With BEEF-vdW on rev-vdW-DF2 geometries, we obtain for an ordered monolayer of the alkyne C6H10 (R-C≡CH → RCC* + ½ H2, R = butyl) on bare Ag(111) (3.97 molecules per nm², 2 per cell) (remark: not checked against measurements) an energy change per molecule on reaction of the gas with the uncoated surface (negative if energy is released) of 0.07 eV and a bare-surface work function Φ_0 of 4.64 eV. With r2SCAN+rVV10 on rev-vdW-DF2 geometries, we obtain for an ordered monolayer of the phosphonic acid C6H7O3P (R-PO(OH)2 → RPO3H* + ½ H2, R = phenyl) on clean Cu(110) (3.72 molecules per nm², 1 per cell) (remark: not checked against measurements; a thicker slab binds a little more weakly) an energy change per molecule on reaction of the gas with the uncoated surface (negative if energy is released) of -2.70 eV.